Calculated properties

formula & space group & theory & remark & calculated Eg sampled on the k-grid (possibly larger than the full-zone gap, set to 0 when less than 0.1 eV) [eV] \\
\hline
tetragonal B2CrSm2 & P42/mnm, no. 136 & PBE & 4f levels left out & 0.00 \\
triclinic Fe2Mn3O6 & P1, no. 1 & PBE+U & - & 0.76 \\
cubic FeGa6Gd4Ge6 & Im-3m, no. 229 & PBE+U & - & 0.00 \\
monoclinic AgFe11O17 & Cm, no. 8 & r2SCAN & - & 1.26 \\